Computed values

crystal; symmetry; system; functional; remark; result
HfO2; Pca21; Sr on Hf's site next to Y on Hf's site; HSE06; -; "net magnetic moment of the defect with charge 0 1 μ_B; net magnetic moment of the defect with charge -1 0 μ_B; net magnetic moment of the defect with charge -3 0 μ_B"
α-alumina; R3̄c; C-Zr pair (CAl–ZrAl); HSE06; C_Al–Zr_Al(0) has rearranged away from the named sites; net magnetic moment of the defect with charge 0 0 μ_B
low quartz (silica); -; C-F pair (CO–FO); HSE06; C_O–F_O(-1) has rearranged away from the named sites; net magnetic moment of the defect with charge -1 0 μ_B
4H-SiC; P63mc; vanadium (V, which isn't a vacancy) on Si's site next to interstitial C; HSE06; another spin is within 0.1 eV; net magnetic moment of the defect with charge +1 2 μ_B
diamond cubic Si; Fd-3m; interstitial Co; HSE06; -; net magnetic moment of the defect with charge +1 2 μ_B
wurtzite GaN; P63mc; Ca on Ga's site next to a vacancy of Ga; HSE06; Ca_Ga–v_Ga can rearrange into a lower defect; net magnetic moment of the defect with charge -3 1 μ_B
m-zirconia; -; Mg-Sr pair (MgZr–SrZr); HSE06; -; net magnetic moment of the defect with charge -4 0 μ_B